The (100) surface of Ag2SnTe3 (Cmc2_1) (20.2 Å film) was studied in HSE06 hybrid DFT, where its EA equals 4.29 eV.

A (010) thin film of WPt3Ni (about 14 Å thick (on the ordered crystal's own axes), with Pd for the outermost Pt) was studied in DFT-LDA, where its electron work function equals 4.90 eV.

Within DFT (PBEsol), CrWCN (P3m1) is found to have an elastic Debye temperature θ_D of 726.0 K.

K3NO3 (I4cm) was studied in HSE06 hybrid DFT, where its computed largest energy gap near the Fermi level equals 2.033 eV and its computed gap between the highest occupied and lowest unoccupied levels equals 1.308 eV.